Simulation summary

compound	symmetry	functional	remark	energy of formation [eV per atom]
cubic ordered LaZn₀.₅Hg₀.₅	Fm3̄m	DFT (PBE)	-	-0.4
monoclinic TaNbWSe₄S₂	Cm	PET-MAD-S 1.6 (machine-learned potential)	doubtful: it includes the strain energy of another functional's geometry	-0.9
monoclinic ordered Mg₀.₃₇₅Zn₀.₁₂₅Cd₀.₅S	Pm	DFT-LDA	-	-1.0
GaBSb2	R3m	PET-OMat-S (machine-learned potential)	-	0.3